When gallium(III) nitride (GaN) (biaxial ε_∥ = -2.25%, (0001) plane) is calculated with PBEsol (remark: doubtful), the mean biaxial stress (tension positive) is -10.36 GPa. When sodium hexafluorophosphate (NaPF6) [Fm-3m] (biaxial ε_∥ = +4.5%, (001) plane) is calculated with PBEsol, the mean biaxial stress (tension positive) is 1.700 GPa.